Ni2CuIn2 (space group P3m1) by PET-OMat-S (machine-learned potential) → V/N 16.4 Å³ per atom